DFT results

| formula | symmetry | system | theory | longest distance from Pd to its first shell of neighbours [Å] | strain normal to the (100) plane [%] |
|---|---|---|---|---|---|
| PdSi₂Ti | P2₁/m | +1.2% biaxial strain parallel to (100) | PBEsol | 2.714 | -1.339 |